Simulation summary

Formula & Case & Theory & Remark & Mean cation–H$_{2}$O bond distance for 1-fold coordinated H$_{2}$O at the surface [angstrom] & Mean net Bader charge of H$_{2}$O attached to 1 cation at the surface [e] \\
\hline
unsupported 8-cation-layer HfO$_{2}$ (112) slab cleaved from the tetragonal P42/nmc phase & indexed on a 3.6 × 3.6 × 5.2 Å cell, with 4 H2O taken up on each face per 36 Å² cell & r2SCAN+rVV10 & not checked against measurements; it may have no barrier to the lower form; only metastable & 2.37 & -0.02 \\